First-principles data

We ran r²SCAN on Th₃Mo₂Os₅ (P1̄) and found that its calculated electronic band gap is 0.00 eV.
When Si₂CO₆ (I4₁/amd) is calculated with r²SCAN, the cell volume per atom is 13.6 Å3/atom.
When VCr₃Ni₃ (P2₁/m) is calculated with r²SCAN, the D_calc is 7.75 g/cm3, the E_hull (compound itself excluded from the hull) is 54 meV atom⁻¹, the atomization energy per atom is 4.23 eV atom⁻¹ and the density of states at the Fermi energy is 0.55 per eV per atom.
We ran LAK on Cs₂RbK₆P₃ (Pmmn) and found that its cell volume per atom is 32.5 Å3/atom.